Task: estimate the r2SCAN on r2SCAN+rVV10 geometries result for one N2 molecule in amorphous Hf2Si2O5N2 (at one cell's lowest site, centred 2.57 Å from the nearest atom of the undisturbed glass, closest contact N to O 2.50 Å) (remark: not checked against measurements; a learned potential made the glass).
Answer: E_sol (vs. free gas, < 0 if bound) 1.25 eV

Task: estimate the r2SCAN+rVV10 result for an Al atom (bonded to 3 O of the surface) of the adsorbed product of the step O-H* + (O)2AlMe* → (O)3Al* + CH4 (earlier: AlMe3 monomer binds at O-H and loses Me as CH4, then the grafted group loses Me as CH4 to another O-H) on amorphous SiO2 with a surface OH density of 4.1 nm⁻² (coverage 0.69 per nm²) (remark: one small patch, and a learned potential made the glass; the surface is metastable, as it has a lower form; the product may have lower forms).
Answer: shortest adsorbate–surface Al–O distance 1.68 angstrom, d_max(Al–O) to the surface 1.73 angstrom and z − z(top heavy atom of the adsorbate-free surface) -0.4 angstrom

Q: What does binary-encounter-Bethe (BEB) theory on G0W0 levels//ωB97X-D3(BJ) give for gaseous SiPh(OMe)3 (name: trimethoxy(phenyl)silane) (remark: not checked against measurements)?
A: The E(σ_max) for electron-impact ionization is 77 eV.

Task: estimate the DFT (r2SCAN) result for an O atom (bonded to 3 In; 3.57 Å from the defect) at an O vacancy holding two H (charge +2; as one H on metal and a hydroxyl; the missing O was bonded to 3 In and 1 Zn; nearest metals In at 2.1 Å, In at 2.1 Å, In at 2.6 Å, Zn at 2.9 Å and In at 3.2 Å) in amorphous In-Zn mixed oxide with a molar In-to-Zn ratio of 2:1 (remark: such values missed their lab check; a learned potential made the glass).
Answer: C_Q(¹⁷O) 4.13 MHz and electric field gradient asymmetry parameter 0.25

Task: estimate the r2SCAN+rVV10 on rescaled rev-vdW-DF2 geometries result for H substituting for one Zr atom at a depth of 1.1 Å in Si-terminated ZrSi2(021) (axes c < a < b, H sits at the side of the vacancy, whose formation is included) (remark: the same calculation in rev-vdW-DF2 missed its lab check on pure metals; metastable, as the impurity lies lower away from the site).
Answer: substitution energy of H for Zr, H from gaseous ½ H2, Zr returned to solid Zr 4.32 eV and segregation energy E_seg with respect to the same type of site at a depth of 4.6 Å (negative if this site is favoured) -0.42 eV

Q: What does transition-state theory on r2SCAN+rVV10 give for the reaction Si-OH + CH3OH → Si-OCH3 + H2O of one molecule with one Si-OH bond in a-SiO2 (1 OH per 6 Si, Si36O75H6 supercell) (at one 1.61 Å bond picked for a low transition state, with the attacked Si bonded to 4 O, and the leaving O to 1 H and 1 Si at an angle of 120° to the bond) (remark: not checked against measurements; the glass is a bond-switching model; may be several orders of magnitude too high; no tunnelling or back reaction)?
A: The lg k at 25 °C (rate constant k in s⁻¹, reactant molecule already beside the bond) is -1.2 and the reaction rate per bond at 25 °C in equilibrium with a gas reservoir at 1 bar (log10 of the value in s⁻¹) is -3.5.

Q: What does DFT (PBEsol) give for polar o-Hf0.5Zr0.5O2 with 3.12% of the cations replaced by Ba and 1.56% of the O sites left vacant as compensation ((001) film at +1% biaxial strain, one quasi-random Zr16Hf15BaO63 cell, uniform polarization reversal with oxygen crossing the cation planes, through Pbcm) (remark: the same calculation in r2SCAN+rVV10 missed its lab check; real films switch at far lower fields)?
A: The intrinsic coercive field from the maximum slope of the switching path, forward is 16.5 MV/cm and the intrinsic coercive field from the maximum slope of the switching path, backward is 16.4 MV/cm.

Task: estimate the r2SCAN+rVV10 result for the reaction Si-H + H2S → Si-SH + H2 of one molecule with one Si-H bond in hydrogenated amorphous silicon carbide (SiC:H) with 42% H (modelled as Si40C44H60) (at one 1.51 Å bond picked as typical, with the attacked Si bonded to 1 H and 3 C, and the leaving H to 1 Si, in the product) (remark: the glass is a bond-switching model).
Answer: QTAIM charge of the attacked Si center 2.75 e and Bader charge q of the S from the incoming molecule -0.66 e

Task: estimate the DFT (r2SCAN) result for an In atom (bonded to 5 O; to 6 O without the defect; 3.01 Å from the defect) at an O vacancy (charge 0; the missing O was bonded to 2 In and 1 Zn; nearest metals Zn at 1.7 Å, In at 2.1 Å, In at 2.5 Å, Zn at 2.7 Å and In at 3.0 Å) in amorphous In-Zn oxide (In:Zn = 5:1) (remark: such values missed their lab check, which had only other elements; a learned potential made the glass; it may ionize in a larger cell).
Answer: C_Q(¹¹⁵In) 177 MHz and electric field gradient asymmetry parameter 0.27

Q: What does HSE06 ΔSCF on r2SCAN+rVV10 geometries give for a C atom (bonded to 3 H and Al; one of 2 alike) of intact adsorbed AlMe3 on fluorinated m-HfO2(-111) slab with 18.3 F atoms per nm² of surface (coverage 0.76 per nm²) (remark: not checked against measurements; the surface is metastable, as it has a lower form; partly dissociated, with a bond stretched by over 18%; at best metastable, as a reacted form is lower; a bond of the surface opens)?
A: The C 1s BE shift from the vapor-phase AlMe3 value for C with bonds to 3 H and Al is 0.27 eV.

Task: estimate the transition-state theory on r2SCAN+rVV10 with RPBE's prefactor result for a lone Co adatom at a step of Ni(100) whose edge runs along a close-packed row (remark: this method missed its lab check on barriers; the prefactor is assumed, and may be tenfold off).
Answer: frequency per pathway of exchange descent at the step edge at 25 °C 0.0056 s⁻¹, frequency per pathway of exchange descent at the step edge at 100 °C 5.6 s⁻¹, frequency per pathway of exchange descent at the step edge at 250 °C 15000 s⁻¹ and frequency per pathway of exchange descent at the step edge at 400 °C 1.1e+06 s⁻¹

Q: What does r2SCAN+rVV10 give for a T-phase (P4mm) PbTiO3 (001) layer between two grounded Pt (001) contacts (17 cation planes thick, ending in TiO2, fcc Pt strained to fit the film, abrupt single-domain model, with Al in place of all the outermost cations at its top interface, polarized toward the top interface, planes counted from the interface that the polarization points away from) (remark: not checked against measurements)?
A: The out-of-plane polar cation–anion displacement δz in cation plane 13 is 0.29 angstrom, the out-of-plane polar cation–anion displacement δz in cation plane 14 is 0.37 angstrom, the out-of-plane polar cation–anion displacement δz in cation plane 15 is 0.29 angstrom, the out-of-plane polar cation–anion displacement δz in cation plane 16 is 0.36 angstrom and the out-of-plane polar cation–anion displacement δz in cation plane 17 is 0.05 angstrom.

Q: What does DFT (r2SCAN) give for a Zn atom (neighbours O at 1.91, 1.95, 2.12, 2.24 and 2.31 Å; nearest metal Zn at 2.67 Å; 3.49 Å from the defect) at an O vacancy (charge +2; the missing O was bonded to 3 In and 1 Zn; nearest metals In at 2.3 Å, In at 2.3 Å, In at 2.4 Å, Zn at 2.8 Å and Zn at 3.3 Å) in amorphous oxide with a metal composition of In:Ga:Zn = 2:1:3 (remark: not checked against measurements; a learned potential made the glass; without the cell's charged background, about 0.2 eV higher per unit of positive charge; with the core hole its sign may differ)?
A: The Zn 1s XPS binding energy shift (initial-state approximation) referenced to the mean of all Zn sites in the defect-free film is 0.24 eV and the initial-state Zn 1s core-level shift (CLS) from the same atom's binding energy in the pristine structure is 0.48 eV.

Q: What does rev-vdW-DF2//r2SCAN+rVV10 give for the reaction B(C2H5)3(g) + H* → B(C2H5)2* + C2H6(g) (exchange with a surface group; the molecule's C atom bonds to the surface group's H atom, and the rest of the molecule stays on the surface) at a surface Ga atom on hydrogen-covered GaN(0001) (H on three top atoms in four, 1.05 nm² cell) (remark: not checked against measurements; a lower path may exist)?
A: The forward reaction barrier from the adsorbed state is 1.55 eV, the ETS relative to separated reactants is 0.98 eV, the activation energy of the reverse reaction starting from the adsorbed products is 1.11 eV and the energetic span δE, max(Ej − Ei) with state j after state i, desorption included is 1.55 eV.

Task: estimate the RPBE//r2SCAN+rVV10 result for the reaction 1/2 N2(g) → N(surface) on N-adsorbed NiSi(010) (10.6 atoms/nm² on the bare surface, Pnma setting with b shortest) (1.13 nm² cell) (remark: not checked against measurements; a rebuilt layer, which a real surface needn't reach; the starting surface has a lower form).
Answer: average reaction energy from zero to this coverage -0.29 eV and mean energy of reaction for raising the coverage from 7.1 per nm² to this value 0.22 eV

Task: estimate the HSE06 on r2SCAN+rVV10 geometries result for wurtzite GaN with Li on 8.33% of the cation sites and P on 8.33% of the cation sites (stress-free, one quasi-random Ga40Li4P4N48 cell, uniform polarization reversal through the layered hexagonal structure) (remark: not checked against measurements).
Answer: polarisation switching barrier 365.5 meV per formula unit

Q: What does hybrid DFT (HSE06) give for As on Ga's site with added H near the interface of Al2O3 on As-terminated In0.5Ga0.5As(001) (5.5 Å into the In0.5Ga0.5As from interface 1, the upper As-terminated (001) face of In0.5Ga0.5As against Al2O3) (remark: one site in one model)?
A: The total spin magnetic moment (q = 0) is 1 Bohr magnetons and the Hirshfeld spin population of the most spin-polarized atom, As, charge state 0 is 0.27 Bohr magnetons.

Q: What does PBEsol on HSE06 geometries give for the (In_Sn–N_O) defect complex in rutile SnO2 (charge +3, spin 1/2, about C1 symmetry, nucleus: O with 1 N at 1.36 Å and 2 Sn at 2.24 Å, 1.36 Å from the atom with the most spin)?
A: The ¹⁷O isotropic hyperfine coupling constant is -3.12 MHz, the axial component of the ¹⁷O hyperfine tensor, (A∥ − A_iso)/2 is -15.3 MHz, the ¹⁷O NQCC is -11.5 MHz and the atomic spin population (Voronoi partitioning) is 0.093 electrons.

Task: estimate the PBEsol on HSE06 geometries result for a Pd_Al center in alpha-Al2O3 (space group R-3c) (charge -1, spin 1, about C3 symmetry, nucleus: Al with 6 O at 1.79 to 2.01 Å, 3.22 Å from the atom with the most spin, mean of 3 alike) (remark: the isotropic part lacks core polarization).
Answer: a_iso(²⁷Al) -1.39 MHz and ²⁷Al anisotropic hyperfine constant b (A∥ = a + 2b) 0.42 MHz

Q: What does harmonic transition-state theory on r2SCAN+rVV10//rev-vdW-DF2 give for the reaction Al(CH3)* → Al* + CH3* on Al/Ir-terminated IrAl(110) precovered with 9.8 Al per nm² (1.02 nm² cell) (remark: the same calculation in rev-vdW-DF2 missed its lab check on clean surfaces' barriers; an adsorbed state may be short-lived; the search may have missed a lower arrangement of the layer)?
A: The log10(k1/s⁻¹), forward step, T = 200 °C is 8.9, the log10(k1/s⁻¹), forward step, T = 300 °C is 9.5 and the log10(k1/s⁻¹), forward step, T = 400 °C is 10.0.

Q: What does RPBE ΔSCF on r2SCAN+rVV10 geometries give for a C atom (bonded to 2 F, and to O and Ti of the surface) of intact adsorbed CF2 on TiN(111) covered by 2/3 ML O + 1/3 ML OH, both on the N sites that continue the bulk lattice (coverage 1.08 per nm²) (remark: its lab check passed, but had no case like this; an idealized termination; at best metastable, as a reacted form is lower)?
A: The EB(C 1s) (EF = 0, calibrated to one experimental line) is 288.62 eV.

Task: estimate the r2SCAN+rVV10//rev-vdW-DF2 result for the reaction Ir(EtCp)(chd)* → Ir(cyclo[CH2CHCHCHCHCH])(EtCp)* + H* on Ir(211) precovered with 7.7 NH per nm² (1.82 nm² cell, chd: 1,3-cyclohexadiene) (remark: the same calculation in rev-vdW-DF2 missed its lab check on clean surfaces' barriers; it binds differently on the clean surface; the clean surface's value is doubtful).
Answer: change in apparent activation energy relative to the clean surface, both measured from the gas phase 3.59 eV

Q: What does ωB97M-V//ωB97X-D3(BJ) give for the gas-phase dissociative electron attachment e⁻ + SiMe3(hfac) → SiMe3⁻ + hfac (hfac: hexafluoroacetylacetonato) (remark: not checked against measurements)?
A: The Eth (thermochemical, 0 K) is 3.79 eV.

Q: What does ωB97M-V/SMD//B3LYP-D4 with 12 explicit outer waters give for the aqueous equilibrium [Ba(C2H5O7P2)(H2O)6]⁻ ⇌ [Ba(C2H4O7P2)(H2O)4]²⁻ + 2 H2O + H⁺ (ligand, in any protonation state: 1-hydroxyethane-1,1-diphosphonate) (remark: this method missed its lab check; the method's mean absolute error on like measurements is 1.6 log units)?
A: The pKa (25 °C) is 6.0 and the standard reaction free energy ΔG° at 25 °C is 34.3 kJ mol⁻¹.

Q: What does HSE06 on r2SCAN+rVV10 geometries give for Li-Hf co-doped wurtzite AlN with 2.08% Li and 4.17% Hf on the cation sites (stress-free, one quasi-random Al45Hf2LiN48 cell, uniform polarization reversal through the layered hexagonal structure)?
A: The calculated energy band gap (at the transition state) is 4.36 eV.

Q: What does RPBE//r2SCAN+rVV10 give for the reaction AsH2C(CH3)3(g) → AsHC(CH3)3* + H* (dissociative adsorption) at neighbouring atoms of two dimers in one row (bare Si and bare Si) on clean Si(001) 2×1 (2.36 nm² cell) (remark: r2SCAN+rVV10 missed its lab check on barriers; the path was followed in a higher electronic state)?
A: The forward reaction barrier from the adsorbed state is 0.16 eV.

Task: estimate the HSE06 on r2SCAN geometries result for an H atom (neighbours Ga at 1.61 Å (which has 4 O), Ga at 2.03 Å (3 O); nearest O at 2.47 and 2.53 Å; H at 2.19 Å) at an O vacancy holding two H (charge 0; as two H on metals; the missing O was bonded to 2 Ga and 1 Zn; nearest metals Ga at 1.8 Å, Ga at 1.9 Å, Zn at 2.4 Å, Zn at 2.6 Å and Ga at 3.4 Å) in amorphous Ga-Zn mixed oxide with a molar Ga-to-Zn ratio of 1:1 (remark: such values missed their lab check, which had only other elements; a learned potential made the glass; includes a lasting rearrangement of the glass).
Answer: ²H quadrupole coupling constant C_Q 0.082 MHz and electric field gradient asymmetry parameter 0.14

Task: estimate the r2SCAN on HSE06 geometries result for the (F_O–La_Zr) defect complex in zircon-type ZrSiO4 (charge -1, spin 1/2, about Cs symmetry, nucleus: O with 1 Si at 1.61 Å and 2 Zr at 2.18 to 2.21 Å, 2.21 Å from the atom with the most spin, mean of 2 alike) (remark: this charge is never the stable one).
Answer: ¹⁷O NQCC -2.52 MHz and atomic spin population (Voronoi partitioning) 0.036 electrons

Q: What does r2SCAN on HSE06 geometries give for S on N's site next to a vacancy of N in wurtzite AlN (space group P63mc) (charge +1, spin 1/2, about C1 symmetry, nucleus: Al with 3 N at 1.88 to 1.90 Å, 2.67 Å from the atom with the most spin)?
A: The ²⁷Al nuclear quadrupole coupling constant (NQCC) is 9.08 MHz and the atomic spin population (Voronoi partitioning) is 0.135 electrons.

Q: What does DFT (r2SCAN) give for the (Ti_Si–H_i) defect complex in β-Si3N4 (space group P63/m) (in its lowest form at each charge) (remark: not checked against measurements)?
A: The (0/−) defect level above the top of the valence band is 2.09 eV, the pressure derivative of the (0/-1) level position above the valence-band maximum is -3 meV/GPa and the d(EC − ET)/dp, 0/-1 level is 17 meV/GPa.

Q: What does HSE06-D3(BJ)//r2SCAN+rVV10 give for the etch step (*Ge)2(*GeH)Ge(SH) + HF(g) + HF(g) → (*Ge)2GeF(SH) + *GeH2 + HF(g) (HF breaking the Ge-Ge dimer bond, with a second HF as the proton's relay) on SH/H-terminated Ge(100)-(2×1), one SH and one H per dimer, with the SH groups all on one side of the row (at a site where one Ge atom starts bonded to S at 2.26, Ge at 2.45, Ge at 2.46, Ge at 2.50 Å, 1.28 nm² cell) (remark: not checked against measurements)?
A: The E_coads of both molecules before reaction (negative if bound) is -0.86 eV, the reaction energy from the separated reactants to the separated products is -0.20 eV, the reaction energy before product desorption, relative to the separated reactants is -0.65 eV and the ΔE_des of the gaseous product is 0.45 eV.

Q: What does TASK on r2SCAN geometries give for MgZnO2 (Pmc21) with 12.5% of the Zn sites occupied by Sb (2.6×10²¹ cm⁻³) (ordered alloy, periodic array of neutral dopants, at the undoped r2SCAN lattice, site symmetry m, no spin-orbit coupling) (remark: not checked against measurements; the host is distorted throughout the cell; another form is close in energy, and other methods may prefer it)?
A: The calculated mean position of the second-lowest majority-spin-channel impurity band within the gap with respect to the valence-band top is 3.31 eV, the calculated bottom of the second-lowest in-gap impurity band in the majority-spin channel, referenced to the valence band maximum is 3.09 eV, the calculated E_max of the second-lowest majority-spin gap-state band above the VB edge is 3.44 eV, the occupation of the second majority-spin in-gap impurity band counted up from the lowest is 100 %, the Sb character of the second-lowest majority-spin impurity band in the band gap is 52 % and the 2nd-lowest majority-spin in-gap IB weight on Sb's neighbors is 31 %.